{"compound": "Ir4YBiO12", "space_group": "C2/m", "method": "HSE06 hybrid DFT", "remark": "doubtful: the cell isn't fully relaxed", "energy of formation [eV per atom]": -1.1}